Crystal & Space group & Case & Functional & Theoretical smallest direct gap [eV] \\
\hline
Zn3Ga2Se6 & R3, rhombohedral & ε_[0001] = +2%, uniaxial & r2SCAN & 1.707 \\
Mg3Zn2O5 & I4/mmm, tetragonal & +3.6% shear, axes [001] and [100] & B3LYP & 5.201 \\